Relaxed structures from a DFT study of interstitial O near the interface of orthorhombic HfO2(100) on amorphous SiO2

They can include metastable forms and reference structures, such as a clean host or a free molecule. Learned potentials proposed many of the starting structures, and made any amorphous part.

A periodic cell (Hf50O175Si37), relaxed in r2SCAN:
262
Lattice="11.2608 0 0 0.0512 11.2991 0 0 0 25.829" pbc="T T T"
O 9.641 7.979 0.004
O 11.143 10.233 0.037
O 6.695 1.087 0.136
O 2.871 6.019 0.154
O 4.941 7.642 0.207
O 9.263 1.906 0.288
O 0.34 6.769 0.319
O 7.239 8.852 0.27
O 4.857 4.149 0.415
O 2.434 10.915 0.381
Hf 9.071 4.115 0.945
Hf 2.396 1.843 0.95
Hf 1.091 4.962 0.953
Hf 3.545 9.294 1.063
Hf 11.246 8.582 1.187
Hf 6.8 10.697 1.245
Hf 5.873 2.796 1.345
Hf 4.614 5.881 1.284
Hf 10.416 0.621 1.435
Hf 8.195 7.384 1.4
O 8.748 10.712 1.746
O 4.22 1.601 1.78
O 10.863 3.681 1.832
O 6.552 6.189 1.871
O 1.853 8.422 1.873
O 0.944 1.093 2.447
O 7.666 3.324 2.41
O 2.014 3.396 2.432
O 5.311 10.055 2.381
O 8.859 5.589 2.57
O 4.157 7.874 2.619
O 9.888 7.905 2.55
O 6.459 1.017 2.719
O 3.207 5.568 2.651
O 10.99 10.197 2.665
O 0.716 6.106 2.939
O 5.29 3.998 3.03
O 7.478 8.63 2.99
O 3.014 10.674 3.014
O 9.758 1.622 3.116
Hf 4.587 0.515 3.592
Hf 0.258 2.844 3.607
Hf 7.033 5.102 3.635
Hf 2.419 7.307 3.598
Hf 9.233 9.669 3.701
Hf 5.63 8.564 3.942
Hf 7.909 1.815 4.013
Hf 3.422 4.061 4.009
Hf 10.267 6.282 4.01
Hf 1.258 10.84 3.968
O 3.479 1.963 4.447
O 10.293 4.224 4.51
O 5.8 6.503 4.478
O 1.22 8.745 4.476
O 8.056 11.056 4.521
O 0.5 1.288 5.009
O 7.262 3.568 5.049
O 9.518 8.082 5.041
O 5.046 10.32 5.001
O 2.73 5.808 5.103
O 1.669 3.53 5.207
O 8.425 5.813 5.2
O 3.897 8.063 5.19
O 10.658 10.35 5.237
O 6.15 1.306 5.312
O 4.647 4.25 5.723
O 0.161 6.51 5.728
O 6.904 8.788 5.68
O 2.454 11.042 5.706
O 9.105 2.029 5.756
Hf 4.55 6.346 6.249
Hf 0.052 8.614 6.237
Hf 2.299 1.788 6.262
Hf 9.052 4.082 6.284
Hf 6.816 10.857 6.268
Hf 10.311 0.642 6.59
Hf 1.347 5.095 6.623
Hf 8.076 7.404 6.582
Hf 3.653 9.634 6.587
Hf 5.832 2.885 6.656
O 10.893 3.936 7.131
O 6.387 6.203 7.127
O 1.902 8.53 7.091
O 4.117 1.743 7.163
O 8.624 10.793 7.163
O 0.824 1.133 7.564
O 9.859 7.938 7.62
O 5.383 10.206 7.626
O 7.6 3.445 7.714
O 3.129 5.627 7.668
O 8.742 5.674 7.826
O 4.288 7.905 7.75
O 10.98 10.187 7.786
O 1.999 3.376 7.919
O 6.496 1.166 7.959
O 0.752 6.187 8.339
O 7.492 8.529 8.327
O 9.74 1.745 8.409
O 5.233 3.96 8.442
O 3.061 10.804 8.353
Hf 2.448 7.373 8.773
Hf 4.716 0.646 8.919
Hf 0.186 2.892 8.905
Hf 6.896 5.229 8.915
Hf 9.184 9.713 8.869
Hf 1.208 10.79 9.109
Hf 10.158 6.432 9.165
Hf 7.903 1.924 9.332
Hf 5.707 8.662 9.322
Hf 3.415 4.085 9.352
O 1.11 8.704 9.578
O 10.303 4.354 9.797
O 5.634 6.6 9.78
O 3.539 1.963 9.98
O 3.658 8.563 10.049
O 8.241 11.221 9.956
O 0.667 1.266 10.062
O 9.553 8.154 10.216
O 5.262 10.487 10.196
O 2.815 5.914 10.289
O 10.664 10.378 10.33
O 7.288 3.716 10.397
O 8.386 5.962 10.377
O 1.626 3.583 10.59
O 6.202 1.48 10.651
O 11.27 6.572 11.003
O 7.039 8.912 10.989
O 9.145 2.202 11.104
O 4.651 4.23 11.093
O 2.164 10.861 11.094
O 4.293 8.306 11.322
Hf 9.048 4.253 11.445
Hf 0.127 8.666 11.395
Hf 2.175 1.594 11.458
Hf 9.943 0.416 11.666
Hf 4.524 6.244 11.665
Hf 6.716 10.905 11.666
Hf 1.206 5.276 11.832
Hf 8.215 7.499 11.866
Hf 5.981 3.017 12.109
O 6.465 6.165 12.248
O 1.813 8.325 12.307
O 10.862 3.948 12.461
Hf 3.182 9.741 12.483
O 0.3 1.459 12.577
O 8.443 11.061 12.597
O 2.923 5.783 12.839
O 3.429 0.773 12.946
O 9.885 8.16 12.854
O 10.969 10.297 12.925
O 8.895 5.718 12.966
O 6.064 1.226 13.124
O 5.196 10.271 13.127
O 1.95 3.209 13.212
O 7.638 3.658 13.217
Si 0.323 2.846 13.377
O 4.559 3.349 13.572
O 4.695 7.266 13.573
O 7.332 8.085 13.617
Si 4.807 0.446 13.799
O 0.759 5.795 13.79
Si 6.234 6.948 13.751
Si 10.306 9.258 13.997
Si 8.059 4.971 14.161
Si 3.182 3.456 14.368
Si 2.235 6.073 14.355
O 2.687 9.839 14.39
O 6.745 5.753 14.746
O 11.08 2.683 14.848
O 0.278 8.698 14.861
O 9.15 9.586 15.083
O 2.884 4.822 15.163
O 2.444 7.357 15.289
Si 1.825 8.852 15.313
O 4.77 0.631 15.42
O 2.858 2.284 15.444
O 9.012 4.824 15.454
O 0.395 0.273 15.968
Si 11.086 1.766 16.174
Si 4.087 1.786 16.368
O 9.488 7.324 16.405
O 5.036 3.11 16.529
O 9.525 1.6 16.552
Si 9.137 8.91 16.571
Si 9.499 5.738 16.718
O 1.698 9.445 16.835
O 10.915 5.095 17.181
Si 0.482 10.46 17.176
O 0.616 2.641 17.282
O 7.49 3.038 17.298
O 7.695 9.091 17.342
O 10.319 9.683 17.39
Si 6.028 3.535 17.735
Si 8.722 2.164 17.827
O 3.645 1.369 17.879
O 8.601 5.511 18.026
Si 11.134 3.796 18.139
O 6.069 5.107 18.143
O 0.682 0.066 18.5
O 8.154 0.906 18.648
O 9.754 3.095 18.673
Si 7.036 8.861 18.83
O 5.568 2.687 19.032
Si 7.335 5.763 18.958
O 5.43 9.005 19.146
O 7.304 7.335 19.238
Si 4.239 1.823 19.342
O 0.763 4.22 19.394
O 1.292 6.844 19.673
O 7.763 9.892 19.837
Si 8.418 0.03 19.971
O 0.61 9.342 19.984
Si 0.307 10.911 19.99
O 4.678 0.505 20.139
O 10.019 11.135 20.253
O 3.305 2.658 20.392
O 7.501 5.037 20.39
Si 1.2 5.39 20.386
O 3.097 8.674 20.432
Si 1.557 8.191 20.54
Si 4.703 8.748 20.594
O 2.669 5.108 20.965
O 1.031 0.449 21.111
O 7.866 0.861 21.213
O 5.114 4.348 21.17
O 5.229 7.398 21.322
Si 3.607 3.899 21.429
Si 4.686 0.146 21.723
Si 6.613 4.607 21.667
O 0.191 5.486 21.655
O 5.105 9.883 21.687
O 1.029 7.932 22.056
O 7.24 3.249 22.251
O 3.264 0.365 22.393
Si 7.207 1.655 22.414
Si 1.702 0.656 22.549
O 5.706 1.078 22.564
O 6.525 5.748 22.819
Si 0.443 6.607 22.805
Si 5.487 6.995 22.872
O 3.437 3.66 23.03
O 1.434 2.145 23.128
O 4.098 6.671 23.623
O 1.198 10.892 23.65
O 10.346 6.753 23.659
O 6.193 8.198 23.724
O 8.082 1.381 23.756
O 1.617 6.212 23.827
Si 2.548 2.848 24.12
Si 2.829 6.949 24.628
O 3.331 1.73 24.962
O 2.661 8.48 25.121
Si 7.898 1.922 25.243
Si 10.143 6.431 25.248
Si 5.874 8.676 25.216
Si 1.128 11.073 25.235
O 1.889 3.578 25.474
O 10.638 4.782 25.501
O 7.411 3.424 25.597
O 5.196 10.102 25.59
O 0.58 1.245 25.755
O 8.595 5.887 25.797

A periodic cell (Hf50O175Si37), relaxed in r2SCAN:
262
Lattice="11.2608 0 0 0.0512 11.2991 0 0 0 25.829" pbc="T T T"
O 9.64 7.979 0.009
O 11.151 10.229 0.034
O 6.698 1.083 0.134
O 2.871 6.016 0.162
O 4.937 7.641 0.221
O 9.265 1.903 0.289
O 0.338 6.767 0.325
O 7.236 8.848 0.275
O 4.855 4.144 0.414
O 2.438 10.915 0.388
Hf 2.399 1.84 0.948
Hf 9.071 4.115 0.944
Hf 1.089 4.956 0.946
Hf 3.545 9.296 1.082
Hf 11.248 8.581 1.187
Hf 6.801 10.695 1.248
Hf 5.874 2.792 1.345
Hf 4.615 5.872 1.288
Hf 10.419 0.616 1.432
Hf 8.195 7.382 1.405
O 8.751 10.704 1.746
O 4.222 1.595 1.782
O 10.864 3.682 1.831
O 6.553 6.184 1.871
O 1.852 8.419 1.883
O 0.946 1.091 2.448
O 7.668 3.32 2.409
O 2.016 3.396 2.427
O 5.319 10.051 2.393
O 8.859 5.587 2.571
O 4.151 7.879 2.643
O 9.892 7.902 2.554
O 6.463 1.015 2.714
O 3.212 5.567 2.659
O 10.995 10.193 2.668
O 0.719 6.104 2.945
O 5.289 3.993 3.028
O 7.481 8.618 3.003
O 3.018 10.671 3.02
O 9.762 1.618 3.112
Hf 4.595 0.513 3.597
Hf 0.262 2.843 3.604
Hf 7.032 5.098 3.637
Hf 2.414 7.298 3.607
Hf 9.238 9.661 3.707
Hf 7.915 1.81 4.007
Hf 3.417 4.06 4.01
Hf 10.265 6.28 4.011
Hf 5.631 8.556 3.957
Hf 1.261 10.837 3.972
O 3.476 1.96 4.45
O 10.288 4.216 4.506
O 5.798 6.493 4.479
O 1.239 8.745 4.494
O 8.056 11.051 4.519
O 0.502 1.287 5.011
O 7.262 3.558 5.045
O 9.521 8.078 5.047
O 5.04 10.316 5.012
O 2.732 5.808 5.112
O 1.663 3.54 5.203
O 8.427 5.808 5.203
O 3.918 8.051 5.238
O 10.668 10.339 5.239
O 6.14 1.296 5.295
O 9.112 2.018 5.749
O 4.644 4.245 5.721
O 0.163 6.507 5.725
O 6.905 8.786 5.691
O 2.451 11.041 5.715
Hf 2.29 1.797 6.257
Hf 9.065 4.071 6.274
Hf 4.548 6.327 6.267
Hf 0.068 8.6 6.252
Hf 6.814 10.855 6.265
Hf 10.313 0.627 6.59
Hf 5.831 2.87 6.644
Hf 1.356 5.118 6.649
Hf 8.074 7.4 6.587
Hf 3.636 9.639 6.6
O 10.893 3.947 7.141
O 6.388 6.197 7.118
O 1.913 8.514 7.12
O 8.628 10.777 7.148
O 4.107 1.731 7.171
O 0.827 1.126 7.573
O 9.854 7.928 7.625
O 5.388 10.202 7.644
O 7.609 3.42 7.7
O 3.144 5.638 7.683
O 8.746 5.66 7.823
O 4.279 7.93 7.838
O 10.985 10.168 7.787
O 6.493 1.15 7.932
O 1.982 3.369 7.896
O 0.758 6.232 8.341
O 7.483 8.517 8.347
O 9.73 1.724 8.401
O 5.242 3.939 8.416
O 3.062 10.767 8.363
Hf 4.721 0.635 8.927
Hf 0.178 2.872 8.908
Hf 6.933 5.188 8.888
Hf 2.498 7.414 8.865
Hf 9.173 9.696 8.854
Hf 1.205 10.792 9.114
Hf 10.167 6.411 9.166
Hf 7.893 1.899 9.319
Hf 3.414 4.016 9.322
Hf 5.66 8.674 9.304
O 1.175 8.729 9.624
O 5.729 6.576 9.743
O 10.28 4.335 9.781
O 3.499 1.938 9.943
O 8.183 11.187 9.919
O 0.603 1.233 10.083
O 2.722 5.807 10.234
O 9.528 8.132 10.217
O 5.131 10.441 10.245
O 10.64 10.351 10.32
O 7.279 3.695 10.391
O 8.363 5.939 10.394
O 3.841 8.172 10.465
O 6.147 1.468 10.599
O 1.591 3.532 10.58
O 4.615 4.249 11.035
O 11.265 6.544 11.001
O 6.929 8.879 11.028
O 9.131 2.181 11.087
O 2.194 10.842 11.052
Hf 9.044 4.233 11.439
Hf 4.441 6.372 11.396
Hf 0.097 8.646 11.401
Hf 2.16 1.565 11.459
Hf 9.958 0.411 11.654
Hf 6.689 10.928 11.655
Hf 1.243 5.261 11.821
Hf 8.171 7.489 11.854
Hf 5.946 3.073 12.093
O 1.775 8.294 12.29
Hf 3.264 9.606 12.339
O 6.252 6.126 12.36
O 10.849 3.954 12.455
O 0.299 1.462 12.599
O 8.43 11.05 12.555
O 3.005 5.845 12.82
O 4.499 7.91 12.832
O 9.841 8.161 12.844
O 3.437 0.875 12.914
O 8.833 5.718 12.946
O 10.945 10.291 12.905
O 6.066 1.282 13.087
O 5.205 10.348 13.099
O 1.942 3.256 13.198
O 7.648 3.635 13.217
Si 0.323 2.865 13.376
O 4.562 3.388 13.568
O 7.342 8.024 13.631
O 0.792 5.793 13.748
Si 4.792 0.507 13.76
Si 6.273 6.88 13.841
Si 10.274 9.264 13.981
Si 8.086 4.927 14.172
O 4.753 7.412 14.192
O 2.699 9.826 14.234
Si 2.26 6.102 14.316
Si 3.179 3.491 14.352
O 6.786 5.69 14.819
O 0.265 8.731 14.829
O 11.083 2.723 14.852
O 2.896 4.861 15.146
O 9.132 9.595 15.079
Si 1.831 8.895 15.215
O 2.4 7.385 15.255
O 4.761 0.679 15.385
O 2.845 2.325 15.432
O 9.085 4.823 15.433
O 0.388 0.311 15.947
Si 11.075 1.797 16.172
Si 4.079 1.821 16.347
O 9.512 7.335 16.391
O 9.514 1.624 16.548
O 5.021 3.149 16.517
Si 9.163 8.922 16.569
Si 9.52 5.751 16.711
O 1.752 9.509 16.732
Si 0.524 10.481 17.134
O 10.925 5.118 17.213
O 0.601 2.652 17.296
O 7.478 3.075 17.272
O 7.73 9.099 17.356
O 10.366 9.692 17.36
Si 6.017 3.569 17.72
Si 8.699 2.193 17.815
O 3.646 1.391 17.857
O 8.582 5.53 17.99
O 6.057 5.138 18.142
Si 11.124 3.807 18.158
O 0.762 0.043 18.478
O 8.108 0.944 18.636
O 9.731 3.117 18.671
Si 7.053 8.874 18.838
Si 7.335 5.781 18.949
O 5.565 2.711 19.015
O 5.443 9.006 19.142
Si 4.242 1.837 19.321
O 7.327 7.35 19.253
O 0.752 4.212 19.419
O 1.29 6.841 19.677
O 7.767 9.921 19.839
Si 8.424 0.062 19.945
O 0.591 9.334 19.989
Si 0.327 10.911 19.957
O 4.687 0.517 20.114
O 10.037 11.179 20.148
O 3.308 2.664 20.379
O 7.503 5.042 20.375
Si 1.2 5.39 20.396
O 3.093 8.684 20.412
Si 1.555 8.193 20.538
Si 4.701 8.753 20.583
O 2.672 5.111 20.968
O 1.026 0.435 21.108
O 7.921 0.879 21.217
O 5.118 4.347 21.169
O 5.216 7.406 21.323
Si 3.61 3.899 21.424
Si 4.693 0.159 21.698
Si 6.619 4.615 21.658
O 0.195 5.491 21.666
O 5.102 9.893 21.671
O 1.045 7.934 22.061
O 7.253 3.26 22.244
O 3.273 0.386 22.372
Si 7.226 1.665 22.403
Si 1.707 0.653 22.54
O 5.726 1.083 22.531
O 6.528 5.759 22.807
Si 0.449 6.614 22.812
Si 5.482 7 22.872
O 3.438 3.653 23.024
O 1.432 2.14 23.122
O 4.1 6.669 23.631
O 1.22 10.888 23.648
O 10.35 6.764 23.663
O 6.183 8.203 23.73
O 8.084 1.388 23.755
O 1.618 6.215 23.838
Si 2.547 2.843 24.114
Si 2.832 6.95 24.638
O 3.329 1.726 24.957
O 2.661 8.48 25.133
Si 7.9 1.921 25.244
Si 5.868 8.674 25.225
Si 1.137 11.069 25.234
Si 10.142 6.432 25.25
O 1.889 3.576 25.467
O 10.636 4.781 25.497
O 7.411 3.422 25.599
O 5.194 10.1 25.603
O 0.584 1.241 25.753
O 8.594 5.887 25.799

A periodic cell (Hf50O175Si37), relaxed in r2SCAN:
262
Lattice="11.2608 0 0 0.0512 11.2991 0 0 0 25.829" pbc="T T T"
O 11.142 10.234 0.031
O 6.689 1.087 0.139
O 2.863 6.021 0.152
O 4.925 7.651 0.22
O 9.257 1.906 0.293
O 0.334 6.769 0.314
O 7.229 8.852 0.278
O 4.845 4.147 0.418
O 2.43 10.92 0.38
Hf 2.393 1.843 0.946
Hf 9.065 4.117 0.944
Hf 1.082 4.961 0.949
Hf 3.534 9.301 1.081
Hf 11.241 8.581 1.179
Hf 5.865 2.795 1.348
Hf 4.605 5.881 1.282
Hf 6.795 10.699 1.252
Hf 10.414 0.618 1.433
Hf 8.189 7.382 1.398
O 8.745 10.707 1.746
O 4.214 1.595 1.783
O 10.858 3.685 1.833
O 6.546 6.183 1.865
O 1.843 8.42 1.882
O 0.94 1.091 2.448
O 7.662 3.321 2.41
O 2.01 3.395 2.43
O 5.312 10.051 2.396
O 9.886 7.902 2.545
O 8.853 5.587 2.566
O 4.143 7.879 2.641
O 6.456 1.016 2.717
O 3.205 5.566 2.654
O 10.989 10.192 2.666
O 0.713 6.104 2.94
O 5.283 3.989 3.033
O 7.476 8.616 3
O 3.011 10.67 3.016
O 9.757 1.619 3.114
Hf 4.588 0.512 3.598
Hf 0.256 2.842 3.605
Hf 7.025 5.097 3.633
Hf 2.408 7.298 3.606
Hf 9.232 9.659 3.704
Hf 7.91 1.81 4.008
Hf 3.411 4.058 4.009
Hf 10.259 6.278 4.007
Hf 5.626 8.556 3.956
Hf 1.254 10.837 3.971
O 3.47 1.959 4.452
O 10.285 4.216 4.508
O 5.787 6.491 4.472
O 1.234 8.744 4.492
O 8.052 11.051 4.517
O 0.496 1.286 5.013
O 7.258 3.558 5.044
O 9.518 8.075 5.04
O 5.033 10.315 5.013
O 2.726 5.806 5.111
O 1.657 3.537 5.206
O 8.42 5.807 5.193
O 3.912 8.05 5.238
O 10.663 10.338 5.241
O 6.136 1.294 5.294
O 4.637 4.244 5.721
O 0.157 6.503 5.722
O 6.901 8.786 5.685
O 2.442 11.039 5.715
O 9.108 2.016 5.755
Hf 0.063 8.598 6.249
Hf 2.287 1.794 6.261
Hf 9.056 4.073 6.275
Hf 4.542 6.324 6.263
Hf 6.813 10.854 6.263
Hf 10.311 0.626 6.591
Hf 5.826 2.867 6.644
Hf 1.349 5.112 6.647
Hf 8.071 7.397 6.579
Hf 3.63 9.639 6.601
O 6.382 6.197 7.104
O 1.903 8.512 7.122
O 8.629 10.774 7.147
O 4.104 1.721 7.172
O 10.885 3.949 7.153
O 0.823 1.126 7.578
O 9.852 7.924 7.619
O 5.389 10.196 7.644
O 7.6 3.421 7.696
O 3.141 5.633 7.688
O 8.734 5.657 7.811
O 4.255 7.939 7.839
O 10.986 10.165 7.793
O 6.495 1.146 7.929
O 1.981 3.369 7.901
O 0.758 6.232 8.335
O 7.486 8.507 8.334
O 9.733 1.725 8.414
O 5.232 3.925 8.415
O 3.06 10.768 8.364
Hf 4.723 0.63 8.931
Hf 0.179 2.868 8.919
Hf 6.905 5.198 8.892
Hf 2.49 7.4 8.86
Hf 9.176 9.696 8.856
Hf 1.207 10.784 9.121
Hf 10.154 6.405 9.153
Hf 7.894 1.91 9.314
Hf 3.412 4.025 9.328
Hf 5.665 8.661 9.287
O 1.197 8.725 9.636
O 5.646 6.564 9.686
O 10.28 4.331 9.81
O 8.204 11.198 9.915
O 3.515 1.946 9.96
O 0.611 1.216 10.093
O 9.547 8.139 10.212
O 5.108 10.426 10.248
O 2.696 5.816 10.256
O 10.652 10.339 10.328
O 7.27 3.695 10.373
O 8.367 5.948 10.37
O 3.856 8.164 10.523
O 6.149 1.441 10.575
O 1.589 3.515 10.577
O 4.623 4.3 11.027
O 11.259 6.555 10.966
O 6.953 8.903 10.955
O 9.103 2.191 11.127
O 2.217 10.802 11.077
Hf 4.414 6.377 11.447
Hf 0.131 8.638 11.415
Hf 2.174 1.543 11.481
Hf 9.004 4.253 11.464
Hf 9.976 0.418 11.649
Hf 6.716 10.915 11.634
Hf 1.197 5.239 11.779
Hf 8.197 7.526 11.827
Hf 5.9 3.023 12.057
O 6.343 6.312 12.139
O 1.832 8.228 12.289
Hf 3.345 9.523 12.276
O 10.824 3.964 12.473
O 8.456 11.027 12.54
O 0.315 1.475 12.601
O 3.464 0.883 12.884
O 2.94 5.744 12.884
O 9.862 8.172 12.856
O 10.976 10.299 12.901
O 8.764 5.772 12.953
O 6.084 1.232 13.08
O 5.206 10.304 13.064
O 1.926 3.303 13.232
O 7.468 3.762 13.191
O 4.586 7.682 13.163
Si 0.322 2.875 13.385
O 4.512 3.317 13.461
O 7.268 8.207 13.539
O 0.627 6.014 13.615
Si 6.073 7.166 13.563
Si 4.79 0.469 13.739
Si 10.299 9.28 13.984
Si 7.815 5.108 14.118
Si 2.071 6.249 14.226
O 2.718 9.886 14.156
Si 3.22 3.597 14.374
O 6.473 5.943 14.598
O 11.023 2.723 14.842
O 0.305 8.757 14.827
O 9.159 9.61 15.085
O 2.498 7.471 15.153
Si 1.879 8.976 15.169
O 2.209 4.912 15.26
O 3.737 4.913 15.305
O 4.72 0.631 15.361
O 2.891 2.408 15.443
O 8.711 4.956 15.452
O 0.41 0.319 15.926
Si 11.083 1.798 16.162
Si 4.106 1.811 16.324
O 9.485 7.352 16.402
O 5.17 3.034 16.497
O 9.538 1.594 16.586
Si 9.177 8.943 16.578
Si 9.399 5.763 16.691
O 1.807 9.557 16.7
O 10.805 5.03 17.033
Si 0.554 10.496 17.12
O 0.627 2.662 17.264
O 7.554 3.09 17.36
O 7.753 9.145 17.377
O 10.409 9.687 17.354
Si 6.064 3.531 17.742
O 3.649 1.406 17.84
Si 8.75 2.167 17.867
Si 11.12 3.825 18.089
O 6.076 5.112 18.132
O 8.619 5.562 18.076
O 0.769 0.064 18.466
O 8.129 0.92 18.665
O 9.796 3.086 18.708
Si 7.061 8.898 18.849
O 5.566 2.701 19.036
Si 7.318 5.787 18.967
O 7.271 7.36 19.235
O 5.455 9.07 19.158
Si 4.227 1.84 19.314
O 0.764 4.34 19.295
O 1.343 6.907 19.667
O 7.808 9.898 19.876
Si 8.443 0.05 19.981
O 0.61 9.371 19.997
Si 0.346 10.945 19.954
O 4.645 0.517 20.119
O 10.06 11.204 20.183
Si 1.214 5.444 20.349
O 3.292 2.675 20.367
O 7.483 5.07 20.401
O 3.113 8.751 20.45
Si 1.581 8.242 20.556
Si 4.723 8.8 20.602
O 2.668 5.119 20.941
O 1.058 0.473 21.093
O 7.913 0.872 21.238
O 5.11 4.343 21.181
O 5.224 7.437 21.326
Si 3.596 3.906 21.416
O 0.197 5.529 21.614
Si 4.688 0.185 21.708
Si 6.605 4.624 21.677
O 5.139 9.93 21.697
O 1.048 7.957 22.067
O 7.268 3.278 22.252
O 3.273 0.389 22.402
Si 7.223 1.683 22.409
Si 1.706 0.667 22.543
O 5.708 1.139 22.522
O 6.505 5.767 22.825
Si 0.446 6.623 22.791
Si 5.473 7.018 22.874
O 3.414 3.671 23.017
O 1.422 2.15 23.13
O 4.084 6.694 23.622
O 10.347 6.753 23.648
O 1.2 10.899 23.641
O 6.18 8.214 23.734
O 8.072 1.391 23.762
O 1.61 6.215 23.821
Si 2.538 2.856 24.115
Si 2.814 6.958 24.63
O 3.327 1.742 24.957
O 2.64 8.485 25.133
Si 10.137 6.431 25.239
Si 5.86 8.683 25.228
Si 1.126 11.075 25.229
Si 7.89 1.924 25.25
O 1.88 3.582 25.471
O 10.63 4.782 25.497
O 7.402 3.426 25.603
O 5.186 10.109 25.607
O 0.576 1.246 25.753
O 8.59 5.887 25.791
O 9.635 7.979 25.826
